Calculated properties

bond-breaking step that turns adsorbed CH2CHCHC into adsorbed CHCHCHC plus hydrogen adatom on Al/Rh-terminated RhAl(110) / rev-vdW-DF2 (remark: this method missed its lab check) / ETS − EIS, with the adsorbed reactant as initial state: 0.76 eV
the reaction SiH3OH* → SiH3* + OH* on Mo(111) / r2SCAN+rVV10//rev-vdW-DF2 (remark: the same calculation in rev-vdW-DF2 missed its lab check; it probably has a faster way to split; only an estimate, as no saddle converged) / ETS − EIS, with the adsorbed reactant as initial state: 0.22 eV / transition-state level on the energy profile, with the gas-phase reactant as zero: -1.86 eV
surface reaction CH3C(C)CH(a) → CH3CC(a) + CH(a) over Al-terminated TiAl(110) (γ phase) / rev-vdW-DF2 (remark: this method missed its lab check) / ETS − EIS, with the adsorbed reactant as initial state: 0.47 eV
reaction NH3* → NH2* + H* on Ru(0001) precovered with 1.3 dmbd per nm², 1.59 nm² cell, dmbd: 2,3-dimethylbutadiene / RPBE//rev-vdW-DF2 / ETS − EIS, with the adsorbed reactant as initial state: 1.32 eV / activation energy of the reverse reaction from the separately adsorbed products: 1.38 eV
the reaction CCHCHCC(C)O* → CCHCHC* + CCO* on Ir(111) / optB88-vdW//rev-vdW-DF2 (remark: the same calculation in rev-vdW-DF2 missed its lab check) / ETS − EIS, with the adsorbed reactant as initial state: 0.78 eV
elementary step AlCl2I* + * → AlClI* + Cl* on θ-CuAl2(001) with Al termination / r2SCAN+rVV10//rev-vdW-DF2 (remark: the same calculation in rev-vdW-DF2 missed its lab check) / ETS − EIS, with the adsorbed reactant as initial state: 0.40 eV / transition-state level on the energy profile, with the gas-phase reactant as zero: -1.57 eV
the reaction AlCpCl2* → AlCpCl* + Cl* on Al/Co-terminated CoAl(110) / rev-vdW-DF2 (remark: this method missed its lab check) / ETS − EIS, with the adsorbed reactant as initial state: 0.07 eV / transition-state level on the energy profile, with the gas-phase reactant as zero: -3.14 eV
the reaction Ta(CH3O)2* → Ta(CH3O)* + CH3O* on Al-terminated Al3Ta(110) / RPBE//rev-vdW-DF2 (remark: the saddle has no imaginary mode on a rigid slab; an earlier saddle may be higher) / ETS − EIS, with the adsorbed reactant as initial state: 0.75 eV
dissociation of adsorbed CH2CHCC into adsorbed CHCHCC and H on Mo/N-terminated β-Mo2N(001) / optB88-vdW//rev-vdW-DF2 (remark: the same calculation in rev-vdW-DF2 missed its lab check; the program warned about an electronic state) / ETS − EIS, with the adsorbed reactant as initial state: 0.60 eV
CH3C(CH)N(a) → CH3C(C)N(a) + H(a) on the Co(0001) facet / RPBE//rev-vdW-DF2 / ETS − EIS, with the adsorbed reactant as initial state: 0.76 eV
CH3N(CH3)CH2CHN(CH3)CH3(a) → CH3N(CH3)CH2CHN(CH2)CH3(a) + H(a) on the Si-terminated (111) face of NiSi2 / rev-vdW-DF2 (remark: this method missed its lab check) / ETS − EIS, with the adsorbed reactant as initial state: 1.05 eV
reaction Rh(acac)3* → Rh(CH3C(O)CHC(CH2)O)(acac)2* + H* on Rh(111) precovered with 3.8 CO per nm², 1.57 nm² cell, acac: acetylacetonate / r2SCAN+rVV10//rev-vdW-DF2 (remark: the same calculation in rev-vdW-DF2 missed its lab check on clean surfaces' barriers; the barrier may be too high, as the path starts above the reactants' lowest state; the slab's lower magnetic state isn't used) / ETS − EIS, with the adsorbed reactant as initial state: 0.40 eV / difference in gas-referenced transition-state energy between the covered and clean surfaces (covered − clean): -0.53 eV
the reaction CH3N(CH2)CH3* → CH3N(CH)CH3* + H* on Cu(111) / RPBE//rev-vdW-DF2 / ETS − EIS, with the adsorbed reactant as initial state: 1.09 eV
elementary step cyclo[CH(SiH3)CHCHCHCH]_ads → Cp_ads + SiH3_ads at the cobalt/silicon-terminated CoSi(100) surface / r2SCAN+rVV10//rev-vdW-DF2 (remark: the same calculation in rev-vdW-DF2 missed its lab check; it probably has a faster way to split; the slab's lower magnetic state isn't used) / ETS − EIS, with the adsorbed reactant as initial state: 0.73 eV / transition-state level on the energy profile, with the gas-phase reactant as zero: -1.68 eV
the reaction SiHCl* → SiCl* + H* on Si-terminated Mo5Si3(110) / r2SCAN+rVV10//rev-vdW-DF2 (remark: the same calculation in rev-vdW-DF2 missed its lab check) / ETS − EIS, with the adsorbed reactant as initial state: 0.44 eV
the reaction CH3CH(CH2)NCHCNC* → CH3C(CH2)NCHCNC* + H* on Ni-terminated δ-Ni2Si(100) (axes b < a < c) / optB88-vdW//rev-vdW-DF2 (remark: the same calculation in rev-vdW-DF2 missed its lab check) / ETS − EIS, with the adsorbed reactant as initial state: 0.90 eV
the reaction Al(CH3)(Cp)* → Al(CH3)* + (Cp)* on Al-terminated Al3Ti(110) / r2SCAN+rVV10//rev-vdW-DF2 (remark: the same calculation in rev-vdW-DF2 missed its lab check) / ETS − EIS, with the adsorbed reactant as initial state: 0.26 eV
elementary step CH2NH* → CHNH* + H* on the Si-terminated (210) surface of TiSi (cell with b < c < a) / r2SCAN+rVV10//rev-vdW-DF2 (remark: the same calculation in rev-vdW-DF2 missed its lab check) / ETS − EIS, with the adsorbed reactant as initial state: 0.70 eV / transition-state level on the energy profile, with the gas-phase reactant as zero: -1.06 eV
reaction H2* → 2 H* on Ru/Si-terminated CsCl-type RuSi(110) / r2SCAN+rVV10//rev-vdW-DF2 (remark: the same calculation in rev-vdW-DF2 missed its lab check) / ETS − EIS, with the adsorbed reactant as initial state: 0.09 eV / transition-state level on the energy profile, with the gas-phase reactant as zero: -0.39 eV
surface reaction CH2NC_ads → CH2_ads + CN_ads at the Ni/Si-terminated (111) surface of NiSi / optB88-vdW//rev-vdW-DF2 (remark: the same calculation in rev-vdW-DF2 missed its lab check; the surface itself rearranges) / ETS − EIS, with the adsorbed reactant as initial state: 1.44 eV
CH3OH(a) → CH3O(a) + H(a) on the Pt(111) facet / rev-vdW-DF2 (remark: this method missed its lab check) / ETS − EIS, with the adsorbed reactant as initial state: 0.80 eV / transition-state level on the energy profile, with the gas-phase reactant as zero: 0.23 eV
the reaction CHCC* → CH* + C2* on Ni(111) / RPBE//rev-vdW-DF2 / ETS − EIS, with the adsorbed reactant as initial state: 1.21 eV
CH3CCH(a) → CH3CC(a) + H(a) on the Si-terminated (10-12) face of TaSi2 / optB88-vdW//rev-vdW-DF2 (remark: the same calculation in rev-vdW-DF2 missed its lab check; the surface itself rearranges) / ETS − EIS, with the adsorbed reactant as initial state: 1.01 eV / transition-state level on the energy profile, with the gas-phase reactant as zero: -1.45 eV
reaction N2* → 2 N* on Si-terminated MnP-type RhSi(011) (axes b < a < c) / r2SCAN+rVV10//rev-vdW-DF2 (remark: the same calculation in rev-vdW-DF2 missed its lab check; a much lower path may exist) / ETS − EIS, with the adsorbed reactant as initial state: 3.20 eV / transition-state level on the energy profile, with the gas-phase reactant as zero: 3.07 eV
H elimination from adsorbed cyclo[CH2CH2CH2CH2CH] to adsorbed cyclo[CH2CH2CH2CHCH] plus adsorbed H on the Al-terminated RuAl(100) surface / RPBE//rev-vdW-DF2 / ETS − EIS, with the adsorbed reactant as initial state: 1.10 eV
dissociation of adsorbed CH2OH into adsorbed CHOH and an adsorbed H atom on Si-terminated PtSi(011) (axes b < a < c) / RPBE//rev-vdW-DF2 (remark: the barrier may be too low, as DFT didn't follow the whole path) / ETS − EIS, with the adsorbed reactant as initial state: 1.46 eV
the reaction CH2C* → CH2* + C* on Sc/Si-terminated ScSi(010) (axes c < a < b) / r2SCAN+rVV10//rev-vdW-DF2 (remark: the same calculation in rev-vdW-DF2 missed its lab check; the program warned about an electronic state) / ETS − EIS, with the adsorbed reactant as initial state: 1.86 eV
surface reaction SiH3SiH2_ads → SiH3_ads + SiH2_ads on Mo3Si(110), Si termination / r2SCAN+rVV10//rev-vdW-DF2 (remark: the same calculation in rev-vdW-DF2 missed its lab check; an adsorbate has partly split) / ETS − EIS, with the adsorbed reactant as initial state: 0.42 eV
reaction cyclo[CCHCHCHCHCH]* → CHCHCHCHCHC* on Si-terminated tetragonal MoSi2(112) / optB88-vdW//rev-vdW-DF2 (remark: the same calculation in rev-vdW-DF2 missed its lab check; the surface itself rearranges; a much lower path may exist) / ETS − EIS, with the adsorbed reactant as initial state: 2.38 eV
bond-breaking step that turns adsorbed Ti(NH)Cl3 into adsorbed Ti(NH)Cl2 plus chlorine adatom on N/Ti-terminated TiN(100) / rev-vdW-DF2 (remark: this method missed its lab check) / ETS − EIS, with the adsorbed reactant as initial state: 0.86 eV
surface reaction CHCHCHCHCH_ads → CHCHCH_ads + C2H2_ads on CoSi2(111), Si termination / RPBE//rev-vdW-DF2 / ETS − EIS, with the adsorbed reactant as initial state: 0.91 eV
reaction iPr-amd* → CH3CH(CH2)NC(CH3)NCH(CH3)CH3* + H* on Al/Ni-terminated NiAl(110), iPr-amd: N,N'-diisopropylacetamidinate / optB88-vdW//rev-vdW-DF2 (remark: the same calculation in rev-vdW-DF2 missed its lab check) / ETS − EIS, with the adsorbed reactant as initial state: 1.31 eV